| Crystal | System | Method | Result |
|---|---|---|---|
| activated complex through which RuHF<sub>4</sub> and SiH<sub>4</sub> exchange ligands in the gas phase to form RuH<sub>2</sub>F<sub>3</sub> and SiH<sub>3</sub>F | quartet path | ωB97X-D3(BJ) | forming Si–F bond length 1.85 angstrom; Mayer bond order of the forming Si-F bond 0.53 |
| the product complex of the gas-phase ligand exchange NbF5 + SiCl(CH3)3 → NbClF4 + SiF(CH3)3 | singlet | ωB97X-D3(BJ) | Si–F distance (bond formed in the reaction) 1.69 angstrom; Si–F Mayer BO (bond made in the reaction) 0.75 |